compound; case; functional; remark; ¹⁷O NMR quadrupolar coupling parameter C_Q [MHz]
amorphous Ga2O3 (a-Ga2O3); O atom (bonded to 3 Ga at 1.83 to 2.01 Å) (the 5th highest in coupling of 5 such), defect-free, quenched sample 6; LAK on r²SCAN geometries; "such values missed their lab check; a learned potential made the glass"; 4.31
amorphous multicomponent oxide with In, Ga and Zn cations in a mole ratio of 1:1:4; "O atom (bonded to 2 In and 2 Zn; 2.54 Å from the defect) at an O vacancy (charge +2; the missing O was bonded to 2 In and 2 Zn; nearest metals Zn at 2.2 Å, Zn at 2.2 Å, Ga at 2.7 Å, In at 2.8 Å and In at 2.9 Å)"; LAK on r²SCAN geometries; "such values missed their lab check; a learned potential made the glass"; -3.04
amorphous In-Zn-O with In:Zn = 2:1; O atom (bonded to 4 In at 2.11 to 2.30 Å), defect-free, quenched sample 4; r²SCAN with semicore states; "such values missed their lab check; a learned potential made the glass"; 4.35
amorphous In-Ga oxide (In:Ga = 1:5); O atom (bonded to 1 In and 2 Ga at 1.80 to 2.46 Å), defect-free, quenched sample 6; r²SCAN with semicore states; "such values missed their lab check; a learned potential made the glass"; -4.91